| formula | symmetry | method | remark | ΔE_mix vs. I-42m ZnGa2Se4 and I-42m ZnGa2S4 [meV atom⁻¹] |
|---|---|---|---|---|
| Ga2ZnSeS3 | Cm | SCAN+rVV10 | doubtful: it includes the strain energy of another functional's geometry | 5.073 |